formula; case; method; total spin population on the Co atoms [electrons]; total spin population on the Hf atoms [electrons]; total spin population on the O atoms [electrons]; total spin population on the Si atoms [electrons]
zircon-type HfSiO4; Co(Hf) defect, charge -1, spin 2, about C2v symmetry; PBEsol on HSE06 geometries; 3.01; 0.01; 0.94; 0.03